ZnCu₂Fe (P4mm) by r²SCAN => unscreened free-electron (Drude) plasma energy 6.70 eV, lowest volume plasmon energy E_p 11.76 eV, −Re(ε)/Im(ε) at a wavelength of 633 nm 0.68, solar absorptance of an opaque sample 31 %, visible light transmission (VLT) through a 10 nm film 35 %, energy width ΔE of the hyperbolic window 0.00 eV